First-principles data

Q: What does r2SCAN give for neutral antisite Au on the Sn sublattice (site 3 of 3) in Ni2Au3CuSn6 (P-3m1, trigonal) (supercell size: 36 atoms)?
A: The mean outward NN displacement Δr around the defect is 0.012 Å and the maximum atomic displacement in the host lattice is 0.076 Å.

Task: estimate the r2SCAN result for a neutral As vacancy (site 3 of 4) in In3Ga3P2As4 (P1) (24-atom cell).
Answer: mean outward NN displacement Δr around the defect -0.197 Å and maximum atomic displacement in the host lattice 0.665 Å

Task: estimate the r2SCAN result for a neutral vacancy on the Nb sublattice (next to 4 C) in Nb3AlC2N2 (P3m1, trigonal) (supercell size: 32 atoms).
Answer: mean outward NN displacement Δr around the defect 0.066 Å and maximum atomic displacement in the host lattice 0.115 Å

Q: What does r2SCAN give for a neutral vacancy on the La sublattice in Mg3La3AuIn2 (P31m, trigonal) (supercell size: 27 atoms)?
A: The mean outward NN displacement Δr around the defect is -0.016 Å and the maximum atomic displacement in the host lattice is 0.158 Å.

Q: What does r2SCAN give for a neutral vacancy on the Ni sublattice in V2Ir9Ni (P4/mmm, tetragonal) (supercell size: 48 atoms)?
A: The mean outward NN displacement Δr around the defect is -0.004 Å and the maximum atomic displacement in the host lattice is 0.043 Å.

Q: What does r2SCAN give for a neutral vacancy on the Nb sublattice (site 3 of 5) in TaNb14Mo (P4/mmm, tetragonal) (supercell size: 32 atoms)?
A: The mean outward NN displacement Δr around the defect is -0.126 Å and the maximum atomic displacement in the host lattice is 0.127 Å.

Task: estimate the PBEsol result for neutral antisite Na on the Sr sublattice in NaSr2Ta3O9 (P-3m1, trigonal) (supercell size: 30 atoms).
Answer: mean outward NN displacement Δr around the defect 0.017 Å and maximum atomic displacement in the host lattice 0.144 Å

Q: What does r2SCAN give for a neutral vacancy on the Mo sublattice in MgCu2-type HfMo2 (supercell size: 24 atoms)?
A: The mean outward NN displacement Δr around the defect is -0.119 Å and the maximum atomic displacement in the host lattice is 0.120 Å.

Task: estimate the PBEsol result for neutral antisite Fe on the Ag sublattice in FeAgCuO4 (Imma, orthorhombic) (supercell size: 28 atoms).
Answer: mean outward NN displacement Δr around the defect -0.239 Å and maximum atomic displacement in the host lattice 0.250 Å

Task: estimate the r2SCAN result for a neutral Ga vacancy (site 1 of 2) in Ga5AlAs6 (P31m) (36-atom cell).
Answer: mean outward NN displacement Δr around the defect -0.152 Å and maximum atomic displacement in the host lattice 0.242 Å

Q: What does r2SCAN give for neutral antisite Nb on the Si sublattice in NbWSiC3 (P3m1, trigonal) (supercell size: 24 atoms)?
A: The mean outward NN displacement Δr around the defect is 0.133 Å and the maximum atomic displacement in the host lattice is 0.154 Å.

Task: estimate the HSE06 result for a neutral vacancy on the Pb sublattice in MgPbSnS3 (P3m1, trigonal) (supercell size: 24 atoms).
Answer: mean outward NN displacement Δr around the defect 0.212 Å and maximum atomic displacement in the host lattice 0.326 Å

Q: What does rVV10 give for a neutral S vacancy (next to 2 Cr and 1 Ta) in Ta2CrS6 (C2/m) (36-atom cell)?
A: The mean outward NN displacement Δr around the defect is 0.286 Å and the maximum atomic displacement in the host lattice is 0.587 Å.

Q: What does r2SCAN give for a neutral vacancy on the P sublattice (site 6 of 6) in GaB2P3 (P3m1, trigonal) (supercell size: 48 atoms)?
A: The mean outward NN displacement Δr around the defect is 0.695 Å and the maximum atomic displacement in the host lattice is 0.820 Å.

Task: estimate the HSE06 result for a neutral vacancy on the Ta sublattice (site 1 of 3) in Ta3NbO10 (P1, triclinic) (supercell size: 28 atoms).
Answer: mean outward NN displacement Δr around the defect -0.245 Å and maximum atomic displacement in the host lattice 1.718 Å

Task: estimate the r2SCAN result for a neutral vacancy on the P sublattice (site 2 of 3) in Ga8P3As5 (R3m, rhombohedral) (supercell size: 48 atoms).
Answer: mean outward NN displacement Δr around the defect -0.162 Å and maximum atomic displacement in the host lattice 0.656 Å